Computed values

Bi2OS2 (P4/nmm) was studied in PBE+D3(BJ), where its elastic constant C33 equals 83.56 GPa and its elastic constant C44 equals 17.81 GPa.

trigonal LaYO3 (P3m1) was studied in r²SCAN, where its elastic constant C33 equals 153.7 GPa, its elastic constant C44 equals 72.04 GPa, its Poisson's ratio (Hill average) equals 0.370, its longitudinal speed of sound in a polycrystal equals 5.473 km/s, its transverse speed of sound in a polycrystal equals 2.486 km/s and its elastic Debye temperature equals 338.5 K.